Crystal & Space group & Case & Theory & Remark & Result \\
\hline
orthorhombic Fe$_2$CoPd & Pmmm & - & DFT (PBEsol) & - & density of states within about 0.2 eV of the Fermi level 1.022 states/eV per atom; mean Fermi velocity 2.835 10⁵ m/s; spin polarisation near the Fermi level -69.15 %; largest spin moment on one atom 2.711 μB \\
orthorhombic InGaSe$_2$ & I222 & - & DFT (PBE) & - & lattice constant a 6.618 Å; lattice constant b 7.994 Å; lattice constant c 8.083 Å; density 5.320 g/cm³; mean distance to the nearest neighbour 2.699 Å; shortest distance from In to its first shell of neighbours 2.640 Å \\
tetragonal BaSr$_2$Nb$_3$O$_9$ & P4/mmm & +1.6% biaxial strain in the (110) plane & DFT (r2SCAN) & - & lattice constant a 4.058 Å; lattice constant c 12.41 Å; density 5.976 g/cm³; mean distance to the nearest neighbour 2.196 Å; shortest distance from Ba to its first shell of neighbours 2.828 Å; longest distance from Ba to its first shell of neighbours 2.946 Å \\
trigonal TaW$_2$Mo$_3$C$_6$ & P3m1 & -0.75% biaxial strain in the (0001) plane & DFT (r2SCAN) & - & lattice constant a 2.912 Å; lattice constant c 17.09 Å; density 12.02 g/cm³; mean distance to the nearest neighbour 2.188 Å; shortest distance from Ta to its first shell of neighbours 2.259 Å; longest distance from Ta to its first shell of neighbours 2.260 Å \\
trigonal LuTiSeO$_6$ & P312 & at 8 GPa & revPBE & doubtful: the average over energy may be far from the value at the Fermi level itself, and can even change the other way & density of states within about 0.2 eV of the Fermi level 0.474 states/eV per atom \\
orthorhombic SnSe$_2$ (stannic selenide) & Ibam & +1.5% uniaxial strain along [100] & PBE+D3(BJ) & - & energy relative to the unstrained cell 0.166 meV/atom; uniaxial stress, positive in tension 0.130 GPa \\
tetragonal BAlN$_2$ & P$\bar{4}$m2 & -1% biaxial strain in the (001) plane & PBE+D3(BJ) & - & volume 7.9 Å³/atom \\
SnZnO2 & P4mm & - & PBE+D3(BJ) & doubtful & mean electron mass 0.32 m_e \\
Hf3TiN4 & Pm-3m & +3% biaxial strain in the (001) plane, other dimensions held & DFT (r2SCAN) & - & mean distance to the nearest neighbour 2.230 Å; shortest distance from Hf to its first shell of neighbours 2.230 Å; longest distance from Hf to its first shell of neighbours 2.297 Å \\
AlIn3P4 & Cm & - & PET-OMat-S (machine-learned potential) & - & energy of formation -0.31 eV/atom \\
Bi4Sb2Te5Se & P3m1 & +2% biaxial strain in the (0001) plane & SevenNet-0+D3(BJ) (machine-learned potential) & - & volume 32.6 Å³/atom \\
Ge2Sn3Si3 & R3m & at 0.5 GPa & PBE+D3(BJ) & - & computed band gap 0.00 eV \\
Be & P63/mmc & - & DFT (PBE) & doubtful & lowest optical phonon at the zone centre (negative if imaginary) 494.4 cm⁻¹ \\
fluorite-type zirconium(II) hydride & - & - & DFT (r2SCAN) & doubtful: the cell is unstable against strain in DFT & elastic constant C11 72.45 GPa; elastic constant C12 172.6 GPa; elastic constant C44 -55.31 GPa \\
rhombohedral InGa$_3$Al$_2$N$_6$ & R3 & - & DFT (PBEsol) & - & hole mass (harmonic mean over directions) 0.506 m_e \\
monoclinic CdZn$_3$O$_4$ & Cm & +0.75% biaxial strain in the (001) plane & SevenNet-l3i5 (machine-learned potential) & - & volume 13.6 Å³/atom \\